DFT results

According to r2SCAN with spin–orbit coupling, Sr2NF (I41/amd) has a spin splitting of the valence band of 0.00 meV, a coefficient α of the SOC-induced valence-band spin splitting of 0.00 eV Å, a SOC-induced conduction-band spin splitting of 0.00 meV and a linear spin-splitting coefficient of the conduction band of 0.00 eV Å. According to r2SCAN with spin–orbit coupling, K<sub>2</sub>TlAsF<sub>6</sub> (No. 1) has a spin splitting of the valence band of 0.00 meV, a coefficient α of the SOC-induced valence-band spin splitting of 0.10 eV Å, a SOC-induced conduction-band spin splitting of 59 meV and a linear spin-splitting coefficient of the conduction band of 0.48 eV Å. According to r2SCAN with spin–orbit coupling, P15H (P-1) has a spin splitting of the valence band of 0.00 meV, a coefficient α of the SOC-induced valence-band spin splitting of 0.00 eV Å, a SOC-induced conduction-band spin splitting of 0.00 meV and a linear spin-splitting coefficient of the conduction band of 0.00 eV Å. At the r2SCAN with spin–orbit coupling level, NbOI<sub>2</sub>Cl (No. 5) shows a spin splitting of the valence band of 58 meV, a coefficient α of the SOC-induced valence-band spin splitting of 0.38 eV Å, a SOC-induced conduction-band spin splitting of 28 meV and a linear spin-splitting coefficient of the conduction band of 0.10 eV Å. According to r2SCAN with spin–orbit coupling, C<sub>13</sub>H<sub>12</sub>BrN<sub>3</sub>O<sub>4</sub> (No. 9) has a spin splitting of the valence band of 19 meV and a SOC-induced conduction-band spin splitting of 0.00 meV. At the r2SCAN with spin–orbit coupling level, NaSrAlF<sub>6</sub> (No. 33) shows a spin splitting of the valence band of 0.00 meV and a SOC-induced conduction-band spin splitting of 0.00 meV. According to r2SCAN with spin–orbit coupling, KNaTiO3 (C2/c) has a spin splitting of the valence band of 0.00 meV, a coefficient α of the SOC-induced valence-band spin splitting of 0.00 eV Å, a SOC-induced conduction-band spin splitting of 0.00 meV and a linear spin-splitting coefficient of the conduction band of 0.00 eV Å. According to r2SCAN with spin–orbit coupling, Sr2(PO4)I (P21/c) has a spin splitting of the valence band of 0.00 meV, a coefficient α of the SOC-induced valence-band spin splitting of 0.00 eV Å, a SOC-induced conduction-band spin splitting of 0.00 meV and a linear spin-splitting coefficient of the conduction band of 0.00 eV Å. At the r2SCAN with spin–orbit coupling level, Sr<sub>3</sub>B<sub>2</sub>N<sub>4</sub> (No. 19) shows a spin splitting of the valence band of 4 meV and a SOC-induced conduction-band spin splitting of 0.00 meV. According to r2SCAN with spin–orbit coupling, Ba<sub>2</sub>SiP<sub>2</sub> (No. 14) has a spin splitting of the valence band of 0.00 meV, a coefficient α of the SOC-induced valence-band spin splitting of 0.00 eV Å, a SOC-induced conduction-band spin splitting of 0.00 meV and a linear spin-splitting coefficient of the conduction band of 0.00 eV Å. According to r2SCAN with spin–orbit coupling, LiCa2BiSe4 (P2/m) has a spin splitting of the valence band of 0.00 meV, a coefficient α of the SOC-induced valence-band spin splitting of 0.00 eV Å, a SOC-induced conduction-band spin splitting of 0.00 meV and a linear spin-splitting coefficient of the conduction band of 0.00 eV Å. According to r2SCAN with spin–orbit coupling, K<sub>4</sub>P<sub>4</sub>O<sub>8</sub>N<sub>4</sub>H<sub>4</sub>·4H<sub>2</sub>O (No. 14) has a spin splitting of the valence band of 0.00 meV, a coefficient α of the SOC-induced valence-band spin splitting of 0.00 eV Å, a SOC-induced conduction-band spin splitting of 0.00 meV and a linear spin-splitting coefficient of the conduction band of 0.00 eV Å.